First-principles data

With HSE06, we obtain for a Ga antisite on the Zn site complexed with a Zn monovacancy in InGaZnO4 (indium gallium zinc oxide) (P2/m) (Ga and Zn ordered in rows, charge 0, spin 1/2, about Cs symmetry, nucleus: Ga with 5 O at 1.86 to 2.15 Å, 4.47 Å from the atom with the most spin, mean of 2 alike) (remark: this charge is never the stable one) a ⁶⁹Ga quadrupole coupling constant of 14.2 MHz, an EFG asymmetry parameter η of 0.24 and a net spin within the atom's Voronoi cell of 0.000 electrons.